Formula; Space group; System; Method; Calculated Eg^dir [eV]
ordered CdPb2Se1.5S1.5; P1; with the lattice vectors of Cd2Hg4Se3S3; r2SCAN; 1.588